Computed values

Task: estimate the mBEEF result for ZrCuSi2 in P4/nmm.
Answer: formation energy per atom -0.48 eV per atom

Q: What does RPA@r2SCAN give for SrInP in P3m1?
A: The formation energy per atom is -0.77 eV per atom.

Task: estimate the rev-vdW-DF2 result for Ta₂NbB₆ in P6/mmm (remark: doubtful: it includes the strain energy of another functional's geometry).
Answer: formation energy per atom -0.70 eV per atom

Task: estimate the MACE-MPA-0 (machine-learned potential) result for HfNi₄Au in F-43m.
Answer: formation energy per atom -0.44 eV per atom

Q: What does DFT-HSE06 give for ZrPt₂S₅Se in Cm (remark: doubtful: it includes the strain energy of another functional's geometry)?
A: The formation energy per atom is -0.81 eV per atom.

Q: What does DFT-HSE06 give for Ba₄Bi₃SbO₁₀ in P1?
A: The formation energy per atom is -1.95 eV per atom.

Q: What does DFT (LDA) give for PdIn₂ in R-3m (remark: doubtful: it includes the strain energy of another functional's geometry)?
A: The formation energy per atom is -0.23 eV per atom.

Task: estimate the r2SCAN+D3(BJ) result for ZrTiSnSe₆ in P3m1.
Answer: formation energy per atom -1.08 eV per atom

Q: What does DFT-r2SCAN give for indium antimonate (InSbO₄) in P2₁/c?
A: The formation energy per atom is -1.72 eV per atom.

Q: What does PET-OMat-S (machine-learned potential) give for ErMnFe₄ in F-43m?
A: The formation energy per atom is 0.02 eV per atom.

Q: What does vdW-DF-C09 give for AgAl₂AsSe₂ in I-4m2?
A: The formation energy per atom is -0.51 eV per atom.

Q: What does DFT-PBEsol give for NbVInC in P-3m1?
A: The formation energy per atom is -0.46 eV per atom.

Task: estimate the SCAN+rVV10 result for FrLaS₂ in P6₃/mmc.
Answer: formation energy per atom -2.19 eV per atom

Task: estimate the DFT-HSE06 result for BaSrO8 in C2.
Answer: formation energy per atom -0.81 eV per atom

Q: What does DFT-PBEsol give for Cu2GaGe3 in P-4m2?
A: The formation energy per atom is 0.02 eV per atom.

Task: estimate the DFT-r2SCAN result for Ti₂VSn in Ama2.
Answer: formation energy per atom -0.22 eV per atom